Computed values

crystal; symmetry; functional; electrons per atom (filled shells, Sc 3d); band centre from the Fermi level (filled shells, Sc 3d) [eV]; electrons per atom (filled shells, Fe 3d); band centre from the Fermi level (filled shells, Fe 3d) [eV]; electrons per atom (filled shells, Rh 4d); band centre from the Fermi level (filled shells, Rh 4d) [eV]
Sc-Fe-Rh compound Sc2Fe3Rh; No. 194; r²SCAN; 1.9; -1.88; 6.7; -2.60; 8.4; -3.07